Compound & Symmetry & Functional & Result \\
\hline
BaTl3 & Cmcm & DFT-r2SCAN & intraband plasma frequency 4.36 eV; vF,rms 7.04 ×10⁵ m/s; ρ0λ product 19.8 ×10⁻¹⁶ Ω m²; minimum plasma frequency 1.72 eV; ωp,max 5.60 eV; electrical resistivity times electron mean free path (ρ·λ) for transport along the best axis 11.8 ×10⁻¹⁶ Ω m² \\
FeGe & C2/m & DFT-r2SCAN & intraband plasma frequency 4.48 eV; vF,rms 4.96 ×10⁵ m/s; ρ0λ product 13.5 ×10⁻¹⁶ Ω m²; minimum plasma frequency 3.10 eV; ωp,max 5.77 eV; electrical resistivity times electron mean free path (ρ·λ) for transport along the best axis 8.59 ×10⁻¹⁶ Ω m² \\
Sr2Cu2Zn3 & C2/m & DFT-r2SCAN & intraband plasma frequency 4.82 eV; vF,rms 6.11 ×10⁵ m/s; ρ0λ product 14.3 ×10⁻¹⁶ Ω m²; minimum plasma frequency 3.70 eV; ωp,max 5.53 eV; electrical resistivity times electron mean free path (ρ·λ) for transport along the best axis 11.3 ×10⁻¹⁶ Ω m² \\
PtAu & R-3m & DFT-r2SCAN & intraband plasma frequency 6.92 eV; vF,rms 8.12 ×10⁵ m/s; ρ0λ product 8.52 ×10⁻¹⁶ Ω m²; minimum plasma frequency 6.02 eV; ωp,max 7.34 eV; electrical resistivity times electron mean free path (ρ·λ) for transport along the best axis 7.31 ×10⁻¹⁶ Ω m² \\
La8Si5Bi & I-4 & DFT-r2SCAN & intraband plasma frequency 1.34 eV; vF,rms 1.80 ×10⁵ m/s; ρ0λ product 55.2 ×10⁻¹⁶ Ω m²; minimum plasma frequency 0.91 eV; ωp,max 1.93 eV; electrical resistivity times electron mean free path (ρ·λ) for transport along the best axis 29.3 ×10⁻¹⁶ Ω m² \\
Rh8Sn & I4/mmm & DFT-r2SCAN & intraband plasma frequency 4.40 eV; vF,rms 2.86 ×10⁵ m/s; ρ0λ product 8.07 ×10⁻¹⁶ Ω m²; minimum plasma frequency 4.25 eV; ωp,max 4.68 eV; electrical resistivity times electron mean free path (ρ·λ) for transport along the best axis 6.99 ×10⁻¹⁶ Ω m² \\
YZn11Al & C2/m & DFT-r2SCAN & intraband plasma frequency 5.68 eV; vF,rms 9.48 ×10⁵ m/s; ρ0λ product 15.5 ×10⁻¹⁶ Ω m²; minimum plasma frequency 5.05 eV; ωp,max 6.67 eV; electrical resistivity times electron mean free path (ρ·λ) for transport along the best axis 11.6 ×10⁻¹⁶ Ω m² \\
Sc2Ru3Sn & P-3m1 & DFT-r2SCAN & intraband plasma frequency 4.59 eV; vF,rms 4.42 ×10⁵ m/s; ρ0λ product 11.4 ×10⁻¹⁶ Ω m²; minimum plasma frequency 4.35 eV; ωp,max 4.70 eV; electrical resistivity times electron mean free path (ρ·λ) for transport along the best axis 11.0 ×10⁻¹⁶ Ω m² \\
Ba2SrBi2 & P4/mbm & r²SCAN+rVV10 & intraband plasma frequency 0.62 eV; vF,rms 3.03 ×10⁵ m/s; ρ0λ product 407 ×10⁻¹⁶ Ω m²; minimum plasma frequency 0.40 eV; ωp,max 0.92 eV; electrical resistivity times electron mean free path (ρ·λ) for transport along the best axis 196 ×10⁻¹⁶ Ω m² \\
Ba2NiPd3Sn4 & P-4m2 & DFT-r2SCAN & intraband plasma frequency 4.20 eV; vF,rms 5.39 ×10⁵ m/s; ρ0λ product 16.0 ×10⁻¹⁶ Ω m²; minimum plasma frequency 2.82 eV; ωp,max 4.74 eV; electrical resistivity times electron mean free path (ρ·λ) for transport along the best axis 12.3 ×10⁻¹⁶ Ω m² \\
ScTi5Ir6 & Immm & DFT-r2SCAN & intraband plasma frequency 4.04 eV; vF,rms 3.31 ×10⁵ m/s; ρ0λ product 11.8 ×10⁻¹⁶ Ω m²; minimum plasma frequency 3.70 eV; ωp,max 4.63 eV; electrical resistivity times electron mean free path (ρ·λ) for transport along the best axis 7.80 ×10⁻¹⁶ Ω m² \\
Sc2HfP & Cmcm & DFT-r2SCAN & intraband plasma frequency 2.67 eV; vF,rms 2.92 ×10⁵ m/s; ρ0λ product 21.0 ×10⁻¹⁶ Ω m²; minimum plasma frequency 1.13 eV; ωp,max 3.51 eV; electrical resistivity times electron mean free path (ρ·λ) for transport along the best axis 11.8 ×10⁻¹⁶ Ω m² \\
MgCoNiSn & F-43m & DFT-r2SCAN & intraband plasma frequency 5.75 eV; vF,rms 8.21 ×10⁵ m/s; ρ0λ product 12.8 ×10⁻¹⁶ Ω m²; transport spin polarization 62 % \\
Zn17Ga2 & R-3m & DFT-r2SCAN & intraband plasma frequency 5.91 eV; vF,rms 8.89 ×10⁵ m/s; ρ0λ product 13.3 ×10⁻¹⁶ Ω m²; minimum plasma frequency 5.81 eV; ωp,max 5.96 eV; electrical resistivity times electron mean free path (ρ·λ) for transport along the best axis 13.1 ×10⁻¹⁶ Ω m² \\
WRh2 & Pnma & DFT-r2SCAN & intraband plasma frequency 3.57 eV; vF,rms 3.64 ×10⁵ m/s; ρ0λ product 16.6 ×10⁻¹⁶ Ω m²; minimum plasma frequency 3.28 eV; ωp,max 4.11 eV; electrical resistivity times electron mean free path (ρ·λ) for transport along the best axis 13.2 ×10⁻¹⁶ Ω m² \\
CaLa2Cu2Zn2Si4 & Immm & DFT-r2SCAN & intraband plasma frequency 2.69 eV; vF,rms 4.06 ×10⁵ m/s; ρ0λ product 29.9 ×10⁻¹⁶ Ω m²; minimum plasma frequency 1.39 eV; ωp,max 3.48 eV; electrical resistivity times electron mean free path (ρ·λ) for transport along the best axis 20.1 ×10⁻¹⁶ Ω m² \\